DFT results

According to G0W0@r2SCAN, Ca₂MgP₂ (space group #36) has a calculated Eg^dir (G0W0+SOC) of 2.89 eV and a lowest direct bandgap relative to the fundamental bandgap (one-shot GW with spin-orbit interaction) of 0.26 eV.
According to G0W0@r2SCAN (with r2SCAN's spin-orbit coupling added), Ge₂SiAs₄ (space group #82) has a calculated Eg^dir (G0W0+SOC) of 0.79 eV and a lowest direct bandgap relative to the fundamental bandgap (one-shot GW with spin-orbit interaction) of 0.32 eV.
At the G0W0@r2SCAN (with r2SCAN's spin-orbit coupling added) level, rutile tin(IV) oxide (space group #136) shows a calculated Eg^dir (G0W0+SOC) of 3.31 eV and a lowest direct bandgap relative to the fundamental bandgap (one-shot GW with spin-orbit interaction) of 0.00 eV.
At the G0W0@r2SCAN (with r2SCAN's spin-orbit coupling added) level, LiCa2YHf3ZrO12 (space group P41) shows a calculated Eg^dir (G0W0+SOC) of 6.72 eV and a lowest direct bandgap relative to the fundamental bandgap (one-shot GW with spin-orbit interaction) of 0.00 eV.
According to G0W0@r2SCAN (with r2SCAN's spin-orbit coupling added), Ca2PbHfO6 (space group P21/c) has a calculated Eg^dir (G0W0+SOC) of 4.48 eV and a lowest direct bandgap relative to the fundamental bandgap (one-shot GW with spin-orbit interaction) of 0.15 eV.
At the G0W0@r2SCAN (with r2SCAN's spin-orbit coupling added) level, BeGa₂SnP₄ (space group #121) shows a calculated Eg^dir (G0W0+SOC) of 2.13 eV and a lowest direct bandgap relative to the fundamental bandgap (one-shot GW with spin-orbit interaction) of 0.09 eV.
At the G0W0@r2SCAN (with r2SCAN's spin-orbit coupling added) level, palmierite-type Ba₃Nb₂O₈ (space group #166) shows a calculated Eg^dir (G0W0+SOC) of 6.80 eV and a lowest direct bandgap relative to the fundamental bandgap (one-shot GW with spin-orbit interaction) of 0.09 eV.
According to G0W0@r2SCAN (with r2SCAN's spin-orbit coupling added), alpha-germanium has a calculated Eg^dir (G0W0+SOC) of 0.67 eV and a lowest direct bandgap relative to the fundamental bandgap (one-shot GW with spin-orbit interaction) of 0.00 eV.